## tetragonal BeZnS2 (P-4m2), -3.6% [100] uniaxial strain, lateral dimensions fixed
PET-OMAD-S (machine-learned potential) results
energy relative to the unstrained cell: 10.75 meV/atom
uniaxial stress, positive in tension: -5.925 GPa

## δ-Al3Ni2 (P-3m1), +1% uniaxial strain along [0001]
PBEsol results
remark: doubtful
energy relative to the unstrained cell: 1.242 meV/atom

## trigonal MgZnSSe (P3m1), (0001)-plane biaxial strain: -0.5%
LDA results
energy relative to the unstrained cell: 0.424 meV/atom
mean in-plane stress, positive in tension: -0.578 GPa

## α-elemental tin (Fd-3m), uniaxially strained by -2% along [111]
PET-OMat-S (machine-learned potential) results
energy relative to the unstrained cell: 2.769 meV/atom
uniaxial stress, positive in tension: -1.208 GPa

## tetragonal platinous sulfide (PtS) (P4_2/mmc), uniaxially strained by -0.75% along [001]
GFN1-xTB (tight binding) results
remark: doubtful: it relaxed to a cell whose proportions differ from the given one's by over 8%
energy relative to the unstrained cell: 0.250 meV/atom
uniaxial stress, positive in tension: -0.612 GPa

## zinc-blende cadmium(II) telluride, (001)-plane biaxial strain: +3%
r2SCAN results
energy relative to the unstrained cell: 6.954 meV/atom
mean in-plane stress, positive in tension: 1.085 GPa

## hexagonal gallium mononitride, (0001)-plane biaxial strain: -2.25%, cell clamped out of plane
PBEsol results
energy relative to the unstrained cell: 19.82 meV/atom

## Ti (P6/mmm), -1.5% biaxial strain in the (0001) plane
PET-OMat-S (machine-learned potential) results
energy relative to the unstrained cell: 6.870 meV/atom
mean in-plane stress, positive in tension: -4.438 GPa

## zinc-blende boron monoarsenide, +2.4% [001] uniaxial strain, lateral dimensions fixed
r2SCAN results
energy relative to the unstrained cell: 6.692 meV/atom
uniaxial stress, positive in tension: 6.799 GPa

## periclase (magnesium monoxide), (001)-plane biaxial strain: +1.2%
rigid-ion Morse (force field) results
energy relative to the unstrained cell: 2.637 meV/atom
mean in-plane stress, positive in tension: 3.582 GPa

## tetragonal MgZnTe2 (P-4m2), (001)-plane biaxial strain: +1%, cell clamped out of plane
PET-OMAD-S (machine-learned potential) results
energy relative to the unstrained cell: 1.616 meV/atom
mean in-plane stress, positive in tension: 0.825 GPa

## L12 HfRh3, (001)-plane biaxial strain: -3.6%, cell clamped out of plane
MACE-MPA-0 (machine-learned potential) results
energy relative to the unstrained cell: 62.42 meV/atom
mean in-plane stress, positive in tension: -19.87 GPa

## rock-salt NbC (Fm-3m), +1.5% uniaxial strain along [001], other dimensions held
SevenNet-0 (machine-learned potential) results
energy relative to the unstrained cell: 4.320 meV/atom
uniaxial stress, positive in tension: 7.917 GPa

## B3 zinc monoxide, (001)-plane biaxial strain: +2.4%
PBE+D3 results
energy relative to the unstrained cell: 3.450 meV/atom
mean in-plane stress, positive in tension: 1.941 GPa

## rock-salt barium monosulfide (Fm-3m), (110)-plane biaxial strain: -2.4%, cell clamped out of plane
vdW-DF-cx results
energy relative to the unstrained cell: 13.62 meV/atom
mean in-plane stress, positive in tension: -2.975 GPa

## cubic diamond (carbon), (001)-plane biaxial strain: +2%, cell clamped out of plane
GFN1-xTB (tight binding) results
energy relative to the unstrained cell: 17.73 meV/atom
mean in-plane stress, positive in tension: 24.53 GPa

## zinc-blende aluminum monophosphide, +2% [111] uniaxial strain, lateral dimensions fixed
r2SCAN results
energy relative to the unstrained cell: 4.501 meV/atom
uniaxial stress, positive in tension: 3.510 GPa

## tetragonal Zr2Ag (I4/mmm), (001)-plane biaxial strain: -0.75%
EAM (force field) results
remark: doubtful: it relaxed to a cell whose proportions differ from the given one's by over 8%
energy relative to the unstrained cell: 0.144 meV/atom
mean in-plane stress, positive in tension: -0.143 GPa

## 2H-SiC (P63mc), +1.5% biaxial strain in the (0001) plane
GFN1-xTB (tight binding) results
energy relative to the unstrained cell: 7.572 meV/atom
mean in-plane stress, positive in tension: 6.970 GPa

## rhombohedral TiSiC2 (R3m), (0001)-plane biaxial strain: +2%, cell clamped out of plane
PBEsol results
remark: doubtful
energy relative to the unstrained cell: 11.82 meV/atom

## ceria (CeO2) (Fm-3m), -1% biaxial strain in the (001) plane
PBEsol results
energy relative to the unstrained cell: 3.674 meV/atom
mean in-plane stress, positive in tension: -4.114 GPa

## B1 lead monoselenide, uniaxially strained by +3.6% along [001]
PET-OMat-S (machine-learned potential) results
energy relative to the unstrained cell: 10.77 meV/atom
uniaxial stress, positive in tension: 3.001 GPa

## cubic zinc monoselenide, (001)-plane biaxial strain: -2%
PBE results
energy relative to the unstrained cell: 4.513 meV/atom
mean in-plane stress, positive in tension: -1.562 GPa

## α-quartz SiO2 (P3121), +3% biaxial strain in the (0001) plane
non-SCC DFTB (tight binding) results
energy relative to the unstrained cell: 4.988 meV/atom
mean in-plane stress, positive in tension: 2.036 GPa

## cubic aluminium arsenide, (001)-plane biaxial strain: -2.25%, cell clamped out of plane
PBEsol results
energy relative to the unstrained cell: 12.36 meV/atom
mean in-plane stress, positive in tension: -4.016 GPa

## zinc-blende indium monophosphide, (110)-plane biaxial strain: -2%
Vashishta (force field) results
energy relative to the unstrained cell: 7.788 meV/atom
mean in-plane stress, positive in tension: -2.454 GPa

## trigonal Ge3Si (P3m1), (0001)-plane biaxial strain: -4.5%, cell clamped out of plane
r2SCAN results
energy relative to the unstrained cell: 66.59 meV/atom
mean in-plane stress, positive in tension: -11.69 GPa

## BeTe (F-43m), +2.25% biaxial strain in the (001) plane
GFN1-xTB (tight binding) results
energy relative to the unstrained cell: 9.898 meV/atom
mean in-plane stress, positive in tension: 3.224 GPa

## wurtzite InN (P63mc), +2.4% uniaxial strain along [11-20]
PBE+SOC results
energy relative to the unstrained cell: 4.029 meV/atom
uniaxial stress, positive in tension: 3.423 GPa

## monoclinic B2NP (Cm), +1.5% [010] uniaxial strain, lateral dimensions fixed
r²SCAN+D3(BJ) results
energy relative to the unstrained cell: 3.665 meV/atom
uniaxial stress, positive in tension: 8.566 GPa

## beta-lanthanum metal, (001)-plane biaxial strain: +2%, cell clamped out of plane
CHGNet 0.3.0 (machine-learned potential) results
energy relative to the unstrained cell: 4.874 meV/atom
mean in-plane stress, positive in tension: 0.861 GPa

## B2AsSb (P-4m2), -1.5% biaxial strain in the (001) plane
LDA results
energy relative to the unstrained cell: 6.173 meV/atom
mean in-plane stress, positive in tension: -4.233 GPa